{"compound": "(001)-oriented monoclinic HfO₂ with an aminated surface of 3.8 NH₂ bridges and 3.8 OH bridges per nm²", "system": "reaction C6H6N* + H* → aniline at a full inhibitor layer of aniline (bound by aniline + NH2* → C6H6N* + NH3; 3.8 per nm²), surface cell area 1.06 nm²", "method": "transition-state theory on r2SCAN+rVV10", "remark": "this method missed its lab check on layers' densities and losses; the slab has a lower form", "log10 of the net rate per site in s⁻¹, ignoring competing reactions (150 °C)": -1.4, "log10 of the net rate per site in s⁻¹, ignoring competing reactions (250 °C)": 2.3, "log10 of the net rate per site in s⁻¹, ignoring competing reactions (350 °C)": 4.8, "log10 of the net rate per site in s⁻¹, ignoring competing reactions (450 °C)": 6.6}